Computed values

PET-OMAD-S+D3(BJ) (machine-learned potential) predicts that the (100) tetragonal Al2BP2As surface [I-4m2] (5.5 Å thick) has a surface energy of 1.26 J/m².
PET-OMat-S (machine-learned potential) gives the (100) surface of IrCo4 [I4/m] (8.4 Å film) a surface energy of 2.62 J/m².
LDA predicts that the (110) tetragonal TaNbMo2 surface [P4/mmm] (4.5 Å thick) (remark: doubtful: it includes the strain energy of another functional's geometry) has a surface energy of 3.04 J/m².
r²SCAN predicts that the (010) monoclinic Al5P2As2Sb surface [Cm] (6.0 Å thick) has a surface energy of 0.88 J/m².
HSE06 predicts that the (10-10) Mo2GaC MAX phase surface (5.3 Å thick) (remark: doubtful: it includes the strain energy of another functional's geometry) has a surface energy of 2.64 J/m².
PBEsol predicts that the (110) tetragonal YCuP surface [I41md] (6.9 Å thick) has a surface energy of 1.52 J/m².
r²SCAN gives the (101) tetragonal EuFe2Si2 surface [I4/mmm] (7.3 Å thick) (remark: doubtful: it includes the strain energy of another functional's geometry) a surface energy of 1.54 J/m².
PBEsol predicts that the (11-20) hexagonal GdPtP surface [P-6m2] (4.1 Å thick) has a surface energy of 1.58 J/m².
r2SCAN+SOC predicts that the (10-10) hexagonal MgLaZn surface [P-62m] (6.4 Å thick) (remark: doubtful: it includes the strain energy of another functional's geometry) has a surface energy of 1.03 J/m².
PBEsol predicts that the (110) cubic AuBi surface [Fm-3m] (14.4 Å thick) has a surface energy of 0.63 J/m².
HSE06 predicts that the (100) tetragonal RbK2NbO4 surface [I-42m] (11.8 Å thick) (remark: doubtful: it includes the strain energy of another functional's geometry) has a surface energy of 0.35 J/m².
MACE-MPA-0 (machine-learned potential) gives the (100) monoclinic Ga2I3 surface [P21/c] (12.8 Å thick) a surface energy of 0.06 J/m².
r²SCAN gives the (100) surface of In2Ga3As3Sb2 [Imm2] (4.2 Å film) a surface energy of 0.43 J/m².
r²SCAN gives the (100) monoclinic Ni3Cu4 surface [C2/m] (16.1 Å thick) a surface energy of 2.20 J/m².
BEEF-vdW predicts that the (11-20) hexagonal Mg4Pd2GaAl surface [P-6m2] (8.8 Å thick) (remark: doubtful: it includes the strain energy of another functional's geometry) has a surface energy of 1.05 J/m².
PBEsol gives the (10-10) rhombohedral K2HF surface [R-3m] (6.7 Å thick) a surface energy of 0.45 J/m².
WC gives the (110) surface of TiVO4 [C2221] (9.2 Å film) (remark: doubtful: it includes the strain energy of another functional's geometry) a surface energy of 0.85 J/m².
HSE06 predicts that the (100) surface of Pb4CdTe5 [C2/m] (15.4 Å film) has a surface energy of 0.32 J/m².
SevenNet-0 (machine-learned potential) gives the (101) surface of Tl2MnCl2Br4 [I4/mmm] (17.1 Å film) a surface energy of 0.01 J/m².
r²SCAN gives the (110) surface of SrCuMnSe3 [Cmcm] (3.7 Å film) a surface energy of 0.44 J/m².
PBEsol predicts that the (100) tetragonal MnNbO4 surface [I-4m2] (7.8 Å thick) has a surface energy of 0.60 J/m².
HSE06 gives the (10-11) rhombohedral Ir surface [R-3m] (11.7 Å thick) (remark: doubtful: it includes the strain energy of another functional's geometry) a surface energy of 2.71 J/m².
PET-OMat-S (machine-learned potential) predicts that the (311) cubic CaTl3 surface [Pm-3m] (4.3 Å thick) has a surface energy of 0.48 J/m².
r²SCAN predicts that the (010) orthorhombic Ti3Ir2NiIn2Al surface [Amm2] (19.0 Å thick) has a surface energy of 1.90 J/m².